Computed values

Mg8SeTe7 in #42, (100) biaxial strain, ε = +1.5%
functional: WC
harmonic mean of the directional hole effective masses: 0.680 m0

NaTlBr2Cl2 in Cm
functional: r2SCAN+D3(BJ)
remark: doubtful
harmonic mean of the directional hole effective masses: 1.511 m0

BiSeI in P21/m, -0.5% biaxial strain in the (100) plane
functional: r2SCAN+D3(BJ)
harmonic mean of the directional hole effective masses: 2.250 m0
energy relative to the unstrained structure: 0.241 meV atom⁻¹
half-trace of the in-plane stress tensor (compression negative): -0.204 GPa

Pt2SrBaO6 in #156
functional: DFT-LDA
harmonic mean of the directional hole effective masses: 2.269 m0

AuKS2O8 in #2
functional: DFT (PBEsol)
remark: doubtful
harmonic mean of the directional hole effective masses: 2.792 m0

Zn2BeSe2Te in #156, (10-10) biaxial strain, ε = +2.25%
functional: GLLB-SC
harmonic mean of the directional hole effective masses: 0.322 m0

Bi2Hg3S2Cl8 in #12
functional: r2SCAN+D3(BJ)
harmonic mean of the directional hole effective masses: 1.822 m0

In3Ga5Se5S3 in P3m1, at 1 GPa
functional: rev-vdW-DF2
harmonic mean of the directional hole effective masses: 0.195 m0

C26H18Se2 in #2, under an applied pressure of 0.5 GPa
functional: rVV10
remark: doubtful: the cell isn't fully relaxed
harmonic mean of the directional hole effective masses: 3.414 m0

Xe in #194
functional: rVV10
harmonic mean of the directional hole effective masses: 1.252 m0

VInSrBaO6 in #216
functional: DFT (PBEsol)
remark: doubtful
harmonic mean of the directional hole effective masses: 1.220 m0

K2HgSiSSe3 in Cm
functional: DFT (PBEsol)
remark: doubtful
harmonic mean of the directional hole effective masses: 1.005 m0

RbCsBr2F4 in #166
functional: DFT (PBEsol)
harmonic mean of the directional hole effective masses: 2.268 m0
polycrystalline shear modulus in the Voigt-Reuss-Hill approximation: 5.89 GPa
Young's modulus E in the Hill approximation: 15.97 GPa
C11: 20.87 GPa
C12: 13.81 GPa

C6N6Se3 in #4, under an applied pressure of 2 GPa
functional: MS0
harmonic mean of the directional hole effective masses: 1.379 m0

C9H5N in #2, under an applied pressure of 1.5 GPa
functional: r2SCAN+D3(BJ)
harmonic mean of the directional hole effective masses: 3.216 m0

Al6Te2Se3S in #156, (0001) biaxial strain, ε = -2%
functional: PBEsol+D3
harmonic mean of the directional hole effective masses: 0.305 m0

NpI3 in #176
functional: HISS
harmonic mean of the directional hole effective masses: 0.710 m0
largest single-site spin moment (m_max): 3.919 μB

SnY2Te4 in #1, ordered variant in P1
functional: DFT (PBEsol)
remark: doubtful
harmonic mean of the directional hole effective masses: 0.662 m0

Ni2In-type BaF2, under an applied pressure of 4 GPa
functional: r2SCAN meta-GGA
harmonic mean of the directional hole effective masses: 2.232 m0
median of the energy distribution of optical transitions: 13.80 eV

ScHI2 in R3m, +1.5% shear strain between [1-100] and [0001]
functional: mBJ
harmonic mean of the directional hole effective masses: 0.943 m0

GaAl4NP4 in #44, +1% uniaxial strain parallel to [001]
functional: DFT (PBEsol)
harmonic mean of the directional hole effective masses: 0.430 m0
energy relative to the unstrained structure: 0.452 meV atom⁻¹
uniaxial stress (tension positive): 0.848 GPa

cubic perovskite CaRbH3, (001) biaxial strain, ε = +1.6%
functional: DFT (PBEsol)
remark: doubtful
harmonic mean of the directional hole effective masses: 1.406 m0

C6H4BCl3N2S in C2/m
functional: r2SCAN+D3(BJ)+SOC
remark: doubtful
harmonic mean of the directional hole effective masses: 2.478 m0

C26H10N4Se4 in #2
functional: rVV10
remark: doubtful: the gap is so narrow that the bands may be inverted
harmonic mean of the directional hole effective masses: 1.689 m0

C12H14N4O2 in #14, under an applied pressure of 6 GPa
functional: r2SCAN+D3(BJ)
remark: doubtful
harmonic mean of the directional hole effective masses: 5.729 m0

TaLiTe2 in #194
functional: WC
harmonic mean of the directional hole effective masses: 0.892 m0

Rb3VSeTe3 in R3m, on the lattice of Rb3NbSeTe3
functional: DFT-LDA
harmonic mean of the directional hole effective masses: 0.691 m0

C14H12N2O4 in P-1
functional: r2SCAN+rVV10
remark: doubtful: the cell may not be fully relaxed
harmonic mean of the directional hole effective masses: 3.604 m0

MoLuN3 in #40
functional: r2SCAN meta-GGA
harmonic mean of the directional hole effective masses: 0.779 m0
median of the energy distribution of optical transitions: 5.099 eV

CaGeTe2 in #123
functional: TASK
harmonic mean of the directional hole effective masses: 0.072 m0

ZnHgMg2Se4 in #160
functional: vdW-DF-cx
harmonic mean of the directional hole effective masses: 0.257 m0

Cs3H2F in #164
functional: DFT (PBEsol)
harmonic mean of the directional hole effective masses: 1.384 m0
median of the energy distribution of optical transitions: 8.493 eV
ΔE relative to Cmcm: -0.62 meV atom⁻¹
polycrystalline shear modulus in the Voigt-Reuss-Hill approximation: 8.67 GPa
Young's modulus E in the Hill approximation: 21.60 GPa